Simulation summary

PBEsol ΔSCF on r2SCAN+rVV10 geometries gives a C atom (in a molecule with no bond to the surface; bonded to 2 H and 2 C; one of 2 alike) of intact adsorbed BuNH2 on silylated SiO2 (α-cristobalite, (101) face) with 2.4 –OSi(CH₃)₃ and 2.4 residual OH per nm² (coverage 0.61 × 10¹⁴ cm⁻²) (remark: its lab check passed, but had no case like this; one of several forms of this termination) a core-level C 1s binding energy (from the vacuum level of the adsorbate-free surface, calibrated to one measured line) of 289.69 eV.

r2SCAN ΔSCF on r2SCAN+rVV10 geometries predicts that a C atom (in C5HF6O2; bonded to 3 F and C; C-F 1.32 to 1.39 Å, C-C 1.55 Å) of reacted hexafluoroacetylacetone (enol) (split into C5HF6O2 (on Hf) and H (on O)) on fluorinated monoclinic HfO2(001), with 7.6 bridging F per nm² (coverage 0.95 per nm²) (remark: its lab check passed, but had no case like this; one of several forms of this termination; the surface is metastable, as it has a lower form; other products may be lower; less sure, as electrons probably drifted into a level that the hole pulls down) has a core-level C 1s binding energy (from the vacuum level of the adsorbate-free surface, calibrated to one measured line) of 298.44 eV.

PBEsol ΔSCF on r2SCAN+rVV10 geometries gives a C atom (in C4H10AlO4; bonded to 3 H and C; one of 2 alike) of the adsorbed product of the step O-AlMe(OiPr)* + O3 → O-AlMe(OCMe2-OOOH)* (earlier: AlMe2(OiPr) monomer binds at O-H and loses Me as CH4) on hydroxylated α-Al2O3(0001), with 15.3 bridging OH per nm² (coverage 0.73 per nm²) (remark: its lab check passed, but had no case like this; the product may have lower forms) a core-level C 1s binding energy (from the vacuum level of the adsorbate-free surface, calibrated to one measured line) of 289.05 eV.